Simulation summary

DD-PBE0 on HSE06 geometries predicts that the sulfur-oxygen pair (S$_{\mathrm{Ge}}$–O$_{\mathrm{i}}$) in diamond-cubic Ge (at the measured lattice, charge +1, spin 1/2, about C1 symmetry, nucleus: Ge with 4 Ge at 2.44 to 2.45 Å, 3.94 Å from the atom with the most spin) has an atomic spin population (Voronoi partitioning) of 0.028 electrons.

DFT-r2SCAN gives an O atom (bonded to 1 Ga and 2 Zn; 3.71 Å from the defect) at an O vacancy (charge 0; the missing O was bonded to 2 Ga and 1 Zn; nearest metals Zn at 1.3 Å, Ga at 1.6 Å, Ga at 2.8 Å, Ga at 3.2 Å and Ga at 3.5 Å) in amorphous gallium zinc oxide with an atomic Ga:Zn ratio of 2:1 (remark: not checked against measurements; a learned potential made the glass; includes a lasting rearrangement of the glass; with the core hole its sign may differ) an O 1s binding energy shift in the initial-state approximation, relative to the O mean in the pristine film of -1.12 eV and an O 1s binding energy shift in the initial-state approximation, relative to the same atom without the defect of 0.25 eV.